Computed values

Q: What does PET-OMat-S (machine-learned potential) give for TiVO₄ [Cmmm, No. 65] (+1.2% equibiaxial strain in (100))?
A: The energy relative to the unstrained cell is 5.050 meV/atom and the mean in-plane stress, positive in tension is 6.250 GPa.

Q: What does PET-MAD-S 1.6 (machine-learned potential) give for a two-dimensional crystal of ZrSe₃ (biaxial in-plane strain ε = -0.8%)?
A: The energy relative to the unstrained cell is 1.065 meV/atom and the mean in-plane stress, positive in tension is -0.829 N/m.

Q: What does GGA-PBEsol give for tetragonal PbTiO₃ (+2.4% equibiaxial strain in (100))?
A: The energy relative to the unstrained cell is 5.885 meV/atom and the mean in-plane stress, positive in tension is 3.223 GPa.

Q: What does GGA-PBEsol give for ordered Nb₀.₇₅Ta₀.₂₅O₂ [C222, No. 21] (-1% equibiaxial strain in (100))?
A: The energy relative to the unstrained cell is 2.128 meV/atom and the mean in-plane stress, positive in tension is -2.649 GPa.

Task: estimate the MACE-MPA-0 (machine-learned potential) result for Mg₂GeO₄ [P-3m1, No. 164] (-1% equibiaxial strain in (0001)).
Answer: energy relative to the unstrained cell 1.562 meV/atom and mean in-plane stress, positive in tension -2.240 GPa

Q: What does WC give for PtNiGeSi [P2₁, No. 4] (+3% biaxial (100) strain at constant perpendicular cell length) (remark: doubtful: it includes the strain energy of another functional's geometry)?
A: The energy relative to the unstrained cell is 16.43 meV/atom.

Task: estimate the GGA-PBE result for CuAu-ordered GaP₀.₅As₀.₅ [P-4m2, No. 115] (+0.5% equibiaxial strain in (001)).
Answer: energy relative to the unstrained cell 0.333 meV/atom and mean in-plane stress, positive in tension 0.588 GPa

Q: What does rigid-ion Morse (force field) give for rock-salt ZnO [Fm-3m, No. 225] ([110], [001] shear strain component = +3%)?
A: The energy relative to the unstrained cell is 3.143 meV/atom and the shear stress is 3.708 GPa.

Q: What does PET-OMat-S (machine-learned potential) give for ZrPt₂NiSi₄ [Pm, No. 6] (-1.2% [001] uniaxial strain)?
A: The energy relative to the unstrained cell is 0.446 meV/atom and the uniaxial stress, positive in tension is -0.778 GPa.

Q: What does GGA-PBEsol give for tetragonal BaTiO₃ (+0.5% [001] uniaxial strain)?
A: The energy relative to the unstrained cell is 0.046 meV/atom and the uniaxial stress, positive in tension is 0.457 GPa.

Q: What does PBE+D3(BJ) give for InGaAlP3 [Imm2] (-1% biaxial strain in the (001) plane)?
A: The energy relative to the unstrained cell is 1.619 meV/atom and the mean in-plane stress, positive in tension is -1.195 GPa.

Task: estimate the GGA-PBE result for Y₂ScInN₄ [I4/mmm, No. 139] (+2% equibiaxial strain in (110)).
Answer: energy relative to the unstrained cell 11.50 meV/atom and mean in-plane stress, positive in tension 6.576 GPa